compound & case & functional & remark & ¹⁷O quadrupolar coupling constant C_Q [MHz] \\
\hline
amorphous InGaZnO$_4$ cooled from the melt at 3 K/ps & O atom (bonded to 1 In, 1 Ga and 1 Zn; 3.11 Å from the defect) at interstitial H (charge -1; as H on metal; nearest metals Zn at 1.6 Å, Zn at 1.7 Å, Ga at 2.7 Å, In at 2.9 Å and In at 3.3 Å) & HSE06 on r2SCAN geometries & such values missed their lab check; a learned potential made the glass; usually not the lowest form at this charge & 4.68 \\